1. AgZr2(001) surface (space group I4/mmm, #139), 17.9 Å slab: DFT (PBE) (remark: doubtful: it includes the strain energy of another functional's geometry) surface energy σ 2.2 J m⁻²
2. KCaCO3F (space group P-6m2), (11-20) surface, 7.6 Å film: MACE-MPA-0 (machine-learned potential) surface energy σ 0.5 J m⁻²
3. NiPtSi2(110) surface (space group Pmc21, #26), 9.0 Å slab: DFT-LDA (remark: doubtful: it includes the strain energy of another functional's geometry) surface energy σ 1.6 J m⁻²
4. rock salt ZrN(001) surface, 15.9 Å slab: PBE+rVV10L (remark: doubtful: it includes the strain energy of another functional's geometry) surface energy σ 1.7 J m⁻²
5. alpha-Li2O(111) surface, 5.3 Å slab: SevenNet-0 (machine-learned potential) surface energy σ 0.5 J m⁻²
6. AlGaNP(11-20) surface (space group R3m, #160), 5.3 Å slab: WC (remark: doubtful: it includes the strain energy of another functional's geometry) surface energy σ 0.9 J m⁻²
7. vacancy-ordered double perovskite HfCs2Cl6(111) surface, 17.8 Å slab: DFT (PBE) (remark: doubtful: it includes the strain energy of another functional's geometry) surface energy σ 0.0 J m⁻²
8. monoclinic CoGe(100) surface, 17.4 Å slab: SevenNet-l3i5 (machine-learned potential) surface energy σ 1.6 J m⁻²